- zinc blende MgSe (F4̄3m, cubic): DFT (r2SCAN) formation energy per atom -1.47 eV/atom; vs measured: MgSe (phase not stated): formation enthalpy = -272.9 kJ/mol
- LiPt (P6₃/mmc, hexagonal): DFT (r2SCAN) formation energy per atom -0.64 eV/atom
- Rb3AgPdO4 (Cmcm): hybrid DFT (HSE06) computed E_gap 2.25 eV
- BiNaS₂ (I4₁/amd, tetragonal): r2SCAN+rVV10 formation energy per atom -0.87 eV/atom
- AuSiTh (P6̄m2, hexagonal): PBEsol with the coupling to phonons Sommerfeld constant γ 16.75 mJ/(mol K²)
- GaLiPt₂ (Fm3̄m, cubic): DFT-PBE cell volume per atom 13.9 Å³ per atom
- monoclinic InSe: DD-r2SCANH with spin-orbit coupling DD-r2SCANH minimum direct gap minus fundamental gap 0.31 eV
- NTi₂ (P3̄m1, trigonal): DFT (r2SCAN) (remark: the magnetic order is undecided) largest local moment 0.11 Bohr magnetons, magnetization 0.14 T, absolute value of the spin polarization at E_F 31 %, min(E_non-FM) − E_FM 3.2 meV per magnetic atom
- AcPt₂Ra (Pmn2₁, orthorhombic): DFT (r2SCAN) magnetization M 0.00 μB per atom
- KN₃ (C2/m, monoclinic): DFT (r2SCAN) energy relative to competing phases 23 meV/atom
- Hg₂MgO₆Te (R3̄, rhombohedral): hybrid DFT (HSE06) computed E_gap 2.07 eV
- Cs₄F₁₂Ga₂KLi (R3̄m, rhombohedral): DFT (r2SCAN) (remark: without LO-TO splitting) maximum zone-center phonon frequency (no LO-TO splitting) 567 1/cm
- C₆Sn₅Te₃ (P3m1, trigonal): r2SCAN+rVV10 calculated density 5.24 g/cm³, energy relative to competing phases 120 meV/atom, atomisation energy per atom 5.08 eV/atom, D(E_F) 0.19 per eV per atom
- B₂O₁₂Rb₃Ta₃ (P6̄2m, hexagonal): hybrid DFT (HSE06) computed E_gap 4.16 eV
- Ti2CSb2 (P-3m1): r2SCAN+rVV10 energy of exfoliation 26.4 meV Å⁻²
- Na2Ti2Si2O9 (Pbcn): HSE06, of the electrons alone, at long wavelengths index of refraction (n) 1.866, birefringence δ 0.087; vs measured: refractive index = 2.01 (ramsayite, at 589 nm, anisotropic crystal)
- HgPb₃Pt₂ (P6̄m2, hexagonal): DFT-PBE formation energy per atom -0.13 eV/atom
- BeCu₂HfTe₄ (P4̄2m, tetragonal): hybrid DFT (HSE06) computed minimum direct band gap 2.27 eV
- LaMgSn₂ (P4/mmm, tetragonal): DFT (r2SCAN) formation energy per atom -0.57 eV/atom
- RbCaIrH6 (F-43m): DFT (r2SCAN) magnetization M 0.00 μB per atom
- H₂Pd₂RhSc (I4̄m2, tetragonal): DFT (r2SCAN) calculated density 9.03 g/cm³, atomisation energy per atom 4.28 eV/atom, D(E_F) 0.189 per eV per atom
- O₂Zr (Pbcn, orthorhombic), temperature: 300: Boltzmann equation in r2SCAN directionally averaged lattice contribution to the thermal conductivity at room temperature (DFT, r2SCAN) 7.39 W m-1 K-1; vs measured: O2Zr (phase not stated): thermal conductivity = 2 W/(m K) (273 to 1473 K)
- Cl₇Ge₂Li₃ (P1̄, triclinic): hybrid DFT (HSE06) computed minimum direct band gap 4.25 eV
- LaNbO₆Ti (Pna2₁, orthorhombic): DFT (r2SCAN) magnetization M 0.00 μB per atom
- hexagonal Si₃Ti₅: DFT (r2SCAN) magnetization M 0.00 μB per atom
- CuIn₂ (Fm3̄m, cubic): PBEsol with the coupling to phonons Sommerfeld constant γ 3.06 mJ/(mol K²)
- Cl₉Ge₃KRb₂ (P2₁/m, monoclinic): r2SCAN+rVV10 magnetization M 0.00 μB per atom
- half-Heusler AsHfIr: DFT (r2SCAN) magnetization M 0.00 μB per atom
- CsNaTe (P4/nmm, tetragonal): G0W0@r2SCAN (with r2SCAN's spin-orbit coupling added) computed G0W0+SOC direct band gap 3.71 eV, computed ΔE_g (direct minus fundamental, SOC-corrected G0W0) 0.10 eV
- Br₂F₂Nb (Cmmm, orthorhombic): rev-vdW-DF2 largest local moment 0.14 Bohr magnetons, magnetization 0.00 T, min(E_non-FM) − E_FM -8.8 meV per magnetic atom
- CdInNi₃S₂ (R3̄m, rhombohedral): DFT (r2SCAN) magnetization M 0.00 μB per atom
- NaPZn (P6₃/mmc, hexagonal): DFT-PBEsol formation energy per atom -0.41 eV/atom